Calculations on an In atom (neighbours O at 2.06, 2.08, 2.14, 2.19 and 2.23 Å; nearest metal Zn at 3.06 Å; 5.03 Å from the defect) at interstitial H (charge 0; as H on metal; nearest metals Zn at 1.7 Å, Zn at 1.7 Å, Zn at 2.6 Å, Zn at 2.7 Å and Zn at 3.0 Å) in melt-quenched amorphous InGaZnO4 (quench rate 270 K/ps) with r2SCAN meta-GGA (remark: a learned potential made the glass; this method's Ga and In couplings were 30 to 70% too small in two measured radicals; the isotropic part lacks core polarization; this form is never the stable one in HSE06) yield a ¹¹⁵In isotropic hyperfine coupling constant of -19.3 MHz, a principal value of A(¹¹⁵In) with the smallest magnitude of -18.2 MHz, a ¹¹⁵In HFCC (intermediate-magnitude principal component) of -19.6 MHz and a strongest principal hyperfine coupling to the indium-115 nucleus of -20.0 MHz.